third transition state in the aqueous cleavage of the Si-N bond of Si(OSi(OH)3)(OH)2-NHSiH3 (a cluster model of nitride with silica on it) by water (helped by NH3), 3 further explicit waters, etchant at 1 mol/L, associative path; at this point: Si-N breaks by ωB97M-V/SMD//B3LYP-D4 => bond order (Wiberg) of the Si–N linkage to the departing fragment 0.21, IAO atomic charge at the Si centre 1.89 e, IAO charge q(N) of the leaving atom -0.96 e
W at the Cu/TaN coincidence phase boundary, (111) plane of Cu against the Ta-terminated (0001) plane of WC-type TaN, one solute atom per 0.66 nm², matched at 4:3 surface cells, rotated by 30°, TaN strained by -0.6% and -0.6% by r2SCAN meta-GGA (remark: not checked against measurements; an idealized interface, with no sites tried inside the TaN; the host has moments that may be an artifact; the conductor would break within itself first) => free-surface segregation energy of a solute from a substitutional site in bulk Cu to the TaN fracture surface (negative if bound) -0.36 eV